Calculated properties

NiTe2 (Pa-3) was studied in DFT-r2SCAN, where its formation energy per atom equals -0.16 eV/atom. In experiments on NiTe2 (P-3m1), the formation enthalpy is -21 kcal/mol (298 K).